Calculated properties

layer of adsorbed PF3 on Mo/Si-terminated tetragonal MoSi2(110), A = 1.25 nm² | rev-vdW-DF2 | work function at an adsorbate density of 5.6 nm⁻²: 5.70 eV | average QTAIM (Bader) charge per adsorbate at 5.6 nm⁻²: -0.16 e
isolated slab with 2 metal-atom layers built from bulk ferroelectric Pca21 HfO2 in the (010) orientation, bulk polarization along c, pristine surfaces | r²SCAN+rVV10 (remark: not checked against measurements; the k-mesh can miss a band edge) | electron affinity from the bulk CBM, averaged over both surfaces: 2.50 eV
reaction iPr-amd* → CH3CH(CH2)NC(CH3)NCH(CH3)CH3* + H* on Al/Co-terminated CoAl(110), iPr-amd: N,N'-diisopropylacetamidinate | optB88-vdW//rev-vdW-DF2 (remark: the same calculation in rev-vdW-DF2 missed its lab check; the program warned about an electronic state) | activation energy from the adsorbed reactant: 0.47 eV
attack by HF(aq) on the SiON model cluster Si(OSiH3)(NH2)2-NHSiH3 with rupture of the Si–N bond, 3 additional explicit water molecules, 1 M etchant, associative mechanism | ωB97M-V/C-PCM//B3LYP-D4 (remark: this method missed its lab check; in ωB97M-V/SMD it lies below a neighboring minimum, so is no barrier from that side) | relative Gibbs energy of the third transition state (hydrogen transfer, 25 °C, separated reactants = 0): -16.2 kJ mol⁻¹
[TiCl2(H2O)4]⁺ dissolved in water, doublet state, octahedral geometry | ωB97M-V/SMD//B3LYP-D4 with no outer waters | q_IAO(Ti): 1.26 e | average IAO charge per Cl ligand: -0.53 e | average intrinsic atomic orbital (IAO) charge per coordinated water molecule: 0.20 e | IAO charge on the most positive H: 0.445 e | Ti spin population: 0.98
gas-phase reaction Ir(allyl)(CO)3 → Ir(CO)3 + allyl | a collision-limit estimate on r²SCAN-D4//PBE0-D3(BJ) (remark: not checked against measurements) | upper bound on log10(k∞/s⁻¹) at 200 °C: -6.9 | upper bound on log10(k∞/s⁻¹) at 300 °C: -2.2 | upper bound on log10(k∞/s⁻¹) at 400 °C: 1.1
the reaction Al(C2H5)(EtCp)* → Al(EtCp)* + C2H5* on Al-terminated RuAl(100) | harmonic transition-state theory on r²SCAN+rVV10//rev-vdW-DF2 (remark: the same calculation in rev-vdW-DF2 missed its lab check on barriers) | log10(k_1/s⁻¹), forward step, T = 200 °C: 5.5 | log10(k_1/s⁻¹), forward step, T = 300 °C: 7.0 | log10(k_1/s⁻¹), forward step, T = 400 °C: 8.1 | log10(k_rev/s⁻¹) at 300 °C, per site at unit coverages: 9.8
the gas-phase reaction ReCp(C2Me2)(CO)2 → ReCp(CO)2 + butyne, C2Me2: 2-butyne, butyne: 2-butyne | ωB97M-V//PBE0-D3(BJ) (remark: not checked against measurements) | BDE_298: 206.0 kJ mol⁻¹ | ΔG_r at 298 K and 1 bar: 153 kJ mol⁻¹ | ΔG_r at 500 K and 1 bar: 117 kJ mol⁻¹ | ΔG_r at 700 K and 1 bar: 81 kJ mol⁻¹
a 4-atom W cluster on TiN(111), with a full layer of O in the places of the next N, unreacted with the surface | PBEsol (remark: the same calculation in r2SCAN+rVV10 missed its lab check; an idealized termination) | energy of the heaped or upright form less the flat-lying form: 0.04 eV
bare Pt(111) surface, (dimethylamino)trimethylsilane adsorbed, supercell area of 1.07 nm² | r²SCAN+rVV10 (remark: its electronic state is in doubt) | minimum N(molecule)–Pt(surface) distance: 2.24 Å | largest Si-N bond stretch on adsorption: 7 % | Q_Bader(adsorbate): 0.26 e
RhSi (space group Pnma), randomly placed Si atoms on Rh sites, 6.0 per 100 lattice sites, or 12% of the Rh sites | PBEsol (remark: a cell changed shape, which a film might not allow) | typical Rh–Rh NN distance: 2.82 Å | typical distance d(Rh–Si) to the closest Si atom: 2.36 Å | typical Si–Si NN distance: 2.60 Å
gas-phase reaction Al(Me-amd)I2 → Al(Me-amd)I + I, Me-amd: N,N'-dimethylacetamidinate | optB88-vdW//PBE0-D3(BJ) (remark: not checked against measurements) | reaction enthalpy at 298 K: 338.4 kJ mol⁻¹